Simulation summary

- MnP-type CoAs, (001) surface plane, 11.7 Å thick: LDA E_vac − E_F 5.0 eV
- SrZn2Ag [No. 123], (110) surface plane, 9.7 Å thick: RPBE E_vac − E_F 2.8 eV
- CdH2O2, F on the O site (F_{O}) in a sheet, 1-in-14 replacement: GGA-PBEsol (remark: doubtful) E_vac − E_F 2.1 eV
- TiAl2, (010) film, approx. thickness 12 Å, Ni instead of the outermost Al: GGA-PBEsol E_vac − E_F 3.8 eV
- ordered Sc0.5Al0.5N [No. 166], (11-20) surface plane, 4.5 Å thick: LDA E_vac − E_F 4.0 eV
- HfSn2STe5, sheet: GGA-PBE (remark: doubtful) E_vac − E_F 5.1 eV
- OsRuAl4 [No. 12], (110) surface plane, 5.9 Å thick: GGA-PBE E_vac − E_F 4.3 eV
- VNiSi [F-43m], (110) surface, 3.8 Å film: GGA-PBEsol E_vac − E_F 4.5 eV
- Ta, (001) film, about 10 Å thick, with Au for the outermost Ta: GGA-PBE E_vac − E_F 5.0 eV
- hexagonal CrSi2, (0001) surface plane, 8.5 Å thick: r²SCAN (remark: doubtful) E_vac − E_F 4.2 eV; vs measured: CrSi2 (P6222): work function = 3.9 eV (approximate mid-value of reported values)
- WMoVS6 [Cm], sheet, 2 layers: r2SCAN+D3(BJ) E_vac − E_F 5.9 eV
- Nb2As3P, (010) film, about 8 Å thick (on the ordered crystal's own axes), with Bi for the outermost As: rev-vdW-DF2 E_vac − E_F 4.4 eV
- AlAs, (110) film, about 12 Å thick, with N for the outermost As: GGA-PBE (remark: doubtful) E_vac − E_F 4.6 eV
- Pd6GeSi2 [No. 189], (10-10) surface plane, 11.3 Å thick: GGA-PBEsol E_vac − E_F 4.8 eV
- VNi2, (001) film, with a thickness of about 8 Å: r²SCAN E_vac − E_F 4.9 eV
- L11 PtCu [No. 166], (11-20) surface plane, 8.2 Å thick: LDA E_vac − E_F 5.3 eV
- Fe, (111) film, about 10 Å thick: GGA-PBE (remark: doubtful) E_vac − E_F 5.3 eV
- VSi2, (0001) film, about 8 Å thick, with Nb for the outermost V: GGA-PBE (remark: doubtful) E_vac − E_F 3.7 eV
- LiOH, neutral vacancy on the Li sublattice (V_{Li}) in a sheet, supercell size: 24 atoms: WC E_vac − E_F 5.1 eV
- TiMo2Si6 [No. 21], (001) surface plane, 19.4 Å thick: GGA-PBE E_vac − E_F 4.2 eV
- CaPd2Ge2 [No. 139], (100) surface plane, 8.7 Å thick: GGA-PBE E_vac − E_F 4.0 eV
- MoSe2, Nb on the Mo site (Nb_{Mo}) in a sheet, with 14.3% niobium: SCAN E_vac − E_F 5.6 eV
- AgCuIn6 [No. 12], (110) surface plane, 11.7 Å thick: GGA-PBE E_vac − E_F 3.9 eV
- Sr, (311) film, approx. thickness 8 Å, Ca instead of the outermost Sr: GGA-PBE E_vac − E_F 2.6 eV